β-Si3N4(0001) with 6.0 NH2 and 6.0 NH per nm², N atom (in Cl3H3N2W; bonded to 2 H and N; accepting an H bond from N, donating an H bond to Cl) of the adsorbed product of the step N-WCl4* + N2H4 → N-WCl3(NHNH2)* + HCl (earlier: WCl5 binds at N-H and loses Cl as HCl), coverage 0.67 per nm² | r2SCAN ΔSCF on r2SCAN+rVV10 geometries (remark: not checked against measurements; the product may have lower forms) | N 1s binding energy shift relative to N bonded to 2 H and N in gas-phase N2H4 -2.67 eV | initial-state contribution to the N 1s core-level shift relative to N bonded to 2 H and N in gas-phase N2H4 -0.67 eV | N 1s final-state shift vs. N with 2 H and one N as nearest neighbors in N2H4 vapor -2.00 eV
bare α-Al2O3(1-102), N atom (bonded to 2 H and C, and to Al of the surface; donating an H bond to O) of intact adsorbed aniline, coverage 0.82 per nm² | HSE06 ΔSCF on r2SCAN+rVV10 geometries (remark: not checked against measurements) | N 1s core-level shift (CLS) referenced to N bonded to 2 H and C in a free aniline molecule 0.62 eV